Calculated properties

| formula | system | functional | remark | result |
|---|---|---|---|---|
| thermal ALD of CoSi2 on Si-terminated CoSi2(111) using Co(CH2CHCH2)(CO)3, Si2Cl6 and H2 in sequence | doses: 10 Pa for 2 s then 100 Pa for 10 s then 100 Pa for 10 s, with 5 s purges | a mean-field microkinetic model on r²SCAN+rVV10//rev-vdW-DF2 (worse than guessing on published processes) | this model missed its lab check; growth from the precursor alone may be false; the model has no sink for the precursor's carbon, so any that stays limits growth; unlimited, CVD-like growth from an endless supply of gas, off the film's composition, with solid C favoured | net Co growth per cycle (400 °C) 6.9 atoms/nm²; net Si growth per cycle (400 °C) 0.52 atoms/nm² |
| thermal CoSi ALD sequence Co(tmeda)Cl2/purge/SiHCl3/purge/H2/purge on Co/Si-terminated CoSi(100) | doses: 10 Pa for 2 s then 100 Pa for 10 s then 100 Pa for 10 s, with 5 s purges, tmeda: tetramethylethylenediamine | a mean-field microkinetic model on r²SCAN+rVV10//rev-vdW-DF2 (worse than guessing on published processes) | this model missed its lab check; growth from the precursor alone may be false; the precursor already loosens a ligand as it lands; the model has no sink for the precursor's carbon, so any that stays limits growth; some by-products' volatility is assumed; the slab's lower magnetic state isn't used; self-limited growth, off the film's composition | net Co growth per cycle (200 °C) 0.23 atoms/nm²; net Si growth per cycle (200 °C) 0.41 atoms/nm² |